First-principles data

## reaction Ru(acac)2* + O* → Ru(acac)* + CH3C(O)2CHC(CH3)O* on Ru(10-15), acac: acetylacetonate
r2SCAN+rVV10//rev-vdW-DF2 results
remark: the same calculation in rev-vdW-DF2 missed its lab check; a much lower path may exist
activation barrier from the separately adsorbed reactants: 2.51 eV